First-principles data

According to PBE0-D3(BJ), the gas-phase reaction AlMe2Et → AlMeEt + Me has a Al-C distance to the leaving ligand in the reactant of 1.958 Å, a total Wiberg-Mayer bond order to the leaving ligand of 0.83, a relaxed force constant of the bond that breaks of 225 N/m, a Bader charge on the leaving ligand in the reactant of -0.77 e and an electronic dissociation energy to unrelaxed fragments of 385 kJ/mol.
At the PBE0-D3(BJ) level, the gas-phase reaction AlHMe2 → AlHMe + Me shows a Al-C distance to the leaving ligand in the reactant of 1.954 Å, a total Wiberg-Mayer bond order to the leaving ligand of 0.84, a relaxed force constant of the bond that breaks of 229 N/m, a Bader charge on the leaving ligand in the reactant of -0.76 e and an electronic dissociation energy to unrelaxed fragments of 385 kJ/mol.
At the PBE0-D3(BJ) level, the gas-phase reaction AlMe(OMe)2 → Al(OMe)2 + Me shows a Al-C distance to the leaving ligand in the reactant of 1.937 Å, a total Wiberg-Mayer bond order to the leaving ligand of 0.83, a relaxed force constant of the bond that breaks of 244 N/m, a Bader charge on the leaving ligand in the reactant of -0.73 e and an electronic dissociation energy to unrelaxed fragments of 391 kJ/mol.
According to PBE0-D3(BJ), the gas-phase reaction AlCl2(dmp) → AlCl2 + dmp (dmp: 3-dimethylaminopropyl) has a Al-C distance to the leaving ligand in the reactant of 1.965 Å, a Al-N distance to the leaving ligand in the reactant of 2.034 Å, a total Wiberg-Mayer bond order to the leaving ligand of 1.14, a Bader charge on the leaving ligand in the reactant of -0.71 e and an electronic dissociation energy to unrelaxed fragments of 520 kJ/mol.
According to PBE0-D3(BJ), the gas-phase reaction Al(nPr)Cl2 → AlCl2 + nPr has a Al-C distance to the leaving ligand in the reactant of 1.940 Å, a total Wiberg-Mayer bond order to the leaving ligand of 0.82, a relaxed force constant of the bond that breaks of 234 N/m, a Bader charge on the leaving ligand in the reactant of -0.68 e and an electronic dissociation energy to unrelaxed fragments of 362 kJ/mol.
According to PBE0-D3(BJ), the gas-phase reaction AlMe2(CH2SiMe3) → AlMe2 + CH2SiMe3 has a Al-C distance to the leaving ligand in the reactant of 1.951 Å, a total Wiberg-Mayer bond order to the leaving ligand of 0.81, a relaxed force constant of the bond that breaks of 222 N/m, a Bader charge on the leaving ligand in the reactant of -0.77 e and an electronic dissociation energy to unrelaxed fragments of 392 kJ/mol.